Computed values

crystal	space group	system	method	remark	result
triclinic La8Ru3Pt2	P-1, #2	-	optB88-vdW	-	DOS near EF (about ±0.4 eV) 0.686 states/eV per atom
orthorhombic BaScAuTe3 (110)	Cmcm, #63	thickness t = 12.5 Å	PBEsol	doubtful: the cells may differ in a second way, such as a distortion that only some of them made, so their differences needn't come from the stated change	surface energy γ 0.44 J/m²
monoclinic FeBi2SnO6 (010)	P2_1/c, #14	thickness t = 6.0 Å	PBEsol	-	magnetic moment per atom 0.40 μ_B/atom
orthorhombic Rb2MnSe2	Ibam, #72	-	PBEsol	not the ground state	max. atomic spin moment ms 4.232 μ_B
GaSF	R3m	sheet, 1 layer	HSE06+D3(BJ)	-	calculated electronic band gap 4.77 eV
monoclinic V5Al2 (001)	C2/m, #12	thickness t = 13.2 Å	PBEsol	-	calculated electronic band gap 0.00 eV
L12 trinickel silicide (311)	-	thickness t = 6.3 Å	LDA	doubtful: it includes the strain energy of another functional's geometry	surface energy γ 2.84 J/m²
Cs3Na5Te8	Cm	-	SG4	-	E_form -0.65 eV per atom
rhombohedral La3Y5S8	R-3m, #166	V_Y⁰ (site 2 of 3), 32-atom supercell, elemental reference states	r2SCAN	-	energy of formation 1.15 eV
trigonal Ga3Al2BAs6	P3m1, #156	Ge_Al (site 1 of 2), 1 of 6 replaced	M06-SX	doubtful	total magnetic moment per cell 0.500 μ_B; max. atomic spin moment ms 0.060 μ_B
KLi2LuSb2	P-3m1	(11-20) surface, 9.2 Å film	HSEsol	-	calculated electronic band gap 1.37 eV
orthorhombic Sc2BiSbO8	Cmmm, #65	-	r2SCAN	-	E_form -2.35 eV per atom
tetragonal Ti2PtSi2	P4/mbm, #127	-	HSE06	-	DOS near EF (about ±0.4 eV) 0.407 states/eV per atom
rhombohedral SrMgNiGa	R3m, #160	Zr_Sr, 1 of 8 replaced	GAM	-	DOS near EF (about ±0.4 eV) 0.698 states/eV per atom
monoclinic ordered Mg0.125Cd0.5Zn0.375S	Pm, #6	V_Cd⁰ (site 4 of 4), 32 atoms per supercell	r2SCAN	-	average outward displacement of the defect's nearest neighbors -0.104 angstrom; maximum atomic displacement in the host lattice 0.181 angstrom
monoclinic Ta2S3 (110)	P2_1/m, #11	thickness t = 8.6 Å	HSE03	-	calculated direct gap Eg,dir 0.497 eV